compound  system  method  remark  result
amorphous Ti70Ca24W6  -  r²SCAN  a learned potential made the glass; the alloy has partly unmixed; this method failed its lab check  thermal conductivity at 100 K 1.57 W/m·K; thermal conductivity at 150 K 2.21 W/m·K; thermal conductivity at 200 K 2.82 W/m·K; thermal conductivity at 250 K 3.40 W/m·K; thermal conductivity at 400 K 5.16 W/m·K; thermal conductivity at 500 K 6.36 W/m·K
amorphous Al₂₅Si₁₂.₅O₆₂.₅  substitutional Ga on the Al site, average over sites  r²SCAN  the same calculation in HSE06 failed its lab check; a learned potential made the glass  (+1/0) thermodynamic transition level above the valence band edge -0.16 eV; acceptor ionization energy (0/-1) 4.19 eV; (-1/-2) thermodynamic transition level above the valence band edge 3.42 eV; (0/-2) thermodynamic transition level above the valence band edge 3.80 eV
amorphous Ge50Te39Se11  -  r2SCAN with HSE06's shift  a learned potential made the glass; this method failed a lab check: Tauc gap, between like materials  computed E_Tauc 0.493 eV
amorphous Zn₂₀Sn₂₀O₆₀  O self-interstitial, average over sites  HSE06  this method missed its lab check; a learned potential made the glass  vertical level position in the gap measured from EV, charge change -2 to -1 0.31 eV; vertical (Franck–Condon) -2 → -1 transition level below the CBM 2.17 eV
amorphous 81HfO₂·19Lu₂O₃  -  r²SCAN  a learned potential made the glass  zero-frequency dielectric constant 17.787
amorphous 85TiO₂·15HfO₂  -  r2SCAN+rVV10  a learned potential made the glass  glass-limit thermal conductivity at 300 K from Cahill's formula 1.1 W/m·K; Cahill-Pohl minimum thermal conductivity at high temperature 1.3 W/m·K; vL 5.99 km s⁻¹; transverse sound velocity vt 3.13 km s⁻¹
amorphous 83.1HfO₂·9.3Ta₂O₅·7.7ZrO₂  -  r2SCAN+rVV10  a learned potential made the glass; this method failed its lab check; its conductivities tend to be low  κAF at 600 K 1.02 W/m·K
amorphous 62.9SnO₂·14.3Ga₂O₃·22.9SiO₂  -  r2SCAN+rVV10  a learned potential made the glass  harmonic specific heat at 500 K 0.525 J/(g K); harmonic specific heat at 600 K 0.546 J/(g K)
amorphous 55SiO₂·34GeO₂·11CaO  -  r2SCAN+rVV10  a learned potential made the glass  gravimetric density 2.948 g/cm3; Young's modulus (Y) 61.738 GPa; average cation coordination number 4.269; mean bond length ⟨d⟩ 1.790 Å; formation energy -2.570 eV/atom
amorphous Ge₂₀As₂₀Te₂₇Se₃₃  -  r2SCAN+rVV10  a learned potential made the glass  harmonic specific heat at 100 K 0.199 J/(g K); harmonic specific heat at 150 K 0.234 J/(g K); harmonic specific heat at 200 K 0.250 J/(g K); harmonic specific heat at 250 K 0.259 J/(g K); harmonic specific heat at 300 K 0.264 J/(g K); harmonic specific heat at 400 K 0.270 J/(g K)
amorphous Hf₀.₈Y₀.₂O₀.₈₁₅N₀.₇₂₃  -  r2SCAN with HSE06's shift  a learned potential made the glass  computed E_Tauc 3.274 eV; index of refraction at 633 nm 2.415
amorphous Al₅₀N₅₀  H interstitial, arithmetic mean over sites, Fermi level at EV, with respect to molecular H₂  r²SCAN  the same calculation in HSE06 failed its lab check in oxides; a learned potential made the glass  formation energy E^f[X^q] at q = +1 -1.85 eV; formation energy E^f[X^q] at q = 0 0.41 eV; formation energy E^f[X^q] at q = -1 2.18 eV
amorphous 64.5TiO₂·21.5SiO₂·7.5La₂O₃·6.5HfO₂  -  r2SCAN+rVV10  a learned potential made the glass  average Born effective charge of Hf 5.33 e; average Born effective charge of La 4.49 e; average Born effective charge of O -2.36 e; average Born effective charge of Si 3.72 e; average Born effective charge of Ti 4.83 e
amorphous Hf73Al27 oxide  -  r2SCAN+rVV10  a learned potential made the glass  glass-limit thermal conductivity at 300 K from Cahill's formula 0.99 W/m·K; Cahill-Pohl minimum thermal conductivity at high temperature 1.1 W/m·K; vL 5.11 km s⁻¹; transverse sound velocity vt 2.70 km s⁻¹
amorphous Si₀.₇₄Mg₀.₁₈B₀.₀₈O₁.₄₀₇N₀.₂₄₈  -  r2SCAN+rVV10  a learned potential made the glass; the cells have voids  ion-clamped dielectric constant 2.56; zero-frequency dielectric constant 5.82
amorphous Si₇₇N₂₃ (density 2.402 g/cm³)  -  r2SCAN+rVV10  a learned potential made the glass; this method failed its lab check; its conductivities tend to be low  κAF at 100 K 0.423 W/m·K; κAF at 150 K 0.583 W/m·K; κAF at 200 K 0.679 W/m·K; κAF at 250 K 0.738 W/m·K; κAF at 400 K 0.820 W/m·K; κAF at 500 K 0.843 W/m·K